First-principles data

Formula  Space group  Case  Theory  Theoretical electronic band gap [eV]
Mn3Fe2Co  Cmm2  -  HSE12  0.00
RhSb (rhodium antimonide)  -  film with its surfaces parallel to the (001) planes, ~10 Å thick  HSE06  0.00